SnZnO2 (P4mm) by PBE+D3(BJ) (remark: doubtful: the cell is unstable against strain in DFT) -> elastic tensor component C11 90.58 GPa, elastic tensor component C12 84.04 GPa, elastic tensor component C13 9.21 GPa, elastic tensor component C33 20.13 GPa, elastic tensor component C44 -5.25 GPa
Cl6CsCuInRb (F-43m, no. 216) by PET-MAD-S 1.6 (machine-learned potential) -> elastic tensor component C11 34.11 GPa, elastic tensor component C12 37.09 GPa, elastic tensor component C44 19.68 GPa
cubic Ag2O (Pn-3m) by PET-OMAD-S (machine-learned potential) -> elastic tensor component C11 79.57 GPa, elastic tensor component C12 86.67 GPa, elastic tensor component C44 -2.71 GPa
AuHg (P63/mmc, no. 194) by PET-OMAD-S (machine-learned potential) -> elastic tensor component C11 79.47 GPa, elastic tensor component C12 80.51 GPa, elastic tensor component C13 67.75 GPa, elastic tensor component C33 186.5 GPa, elastic tensor component C44 22.24 GPa
CaF4Mg (P4/mmm, no. 123) by r2SCAN meta-GGA (remark: doubtful: the cell is unstable against strain in DFT) -> elastic tensor component C11 158.6 GPa, elastic tensor component C12 98.58 GPa, elastic tensor component C13 47.88 GPa, elastic tensor component C33 233.5 GPa, elastic tensor component C44 -76.13 GPa
Fe2HfV (Fm-3m, no. 225) by SevenNet-0 (machine-learned potential) -> elastic tensor component C11 222.6 GPa, elastic tensor component C12 134.2 GPa, elastic tensor component C44 -17.38 GPa
TiRh (Pm-3m), on the lattice of TiCo by PET-OMat-S (machine-learned potential) -> elastic tensor component C11 243.4 GPa, elastic tensor component C12 335.6 GPa, elastic tensor component C44 87.19 GPa
ordered K0.5Li0.5Ta0.5Nb0.5O3 (R3, no. 146) by SevenNet-0 (machine-learned potential) -> elastic tensor component C11 110.8 GPa, elastic tensor component C12 64.40 GPa, elastic tensor component C13 40.03 GPa, elastic tensor component C33 189.0 GPa, elastic tensor component C44 -144.6 GPa
body-centered cubic titanium by DFT (PBE) (remark: doubtful: the cell is unstable against strain in DFT) -> elastic tensor component C11 92.80 GPa, elastic tensor component C12 113.7 GPa, elastic tensor component C44 41.20 GPa
HgMgO3Zn (P3m1, no. 156) by SevenNet-l3i5 (machine-learned potential) -> elastic tensor component C11 213.8 GPa, elastic tensor component C12 123.5 GPa, elastic tensor component C13 105.5 GPa, elastic tensor component C33 259.3 GPa, elastic tensor component C44 -361.7 GPa
AlCdS4Sb (I-4, no. 82) by PET-OMAD-S (machine-learned potential) -> elastic tensor component C11 42.90 GPa, elastic tensor component C12 33.11 GPa, elastic tensor component C13 21.26 GPa, elastic tensor component C33 39.44 GPa, elastic tensor component C44 -44.10 GPa
AlP2Sb (R3m, no. 160) by PET-OMAD-S (machine-learned potential) -> elastic tensor component C11 87.14 GPa, elastic tensor component C12 31.86 GPa, elastic tensor component C13 17.11 GPa, elastic tensor component C33 44.50 GPa, elastic tensor component C44 -17.37 GPa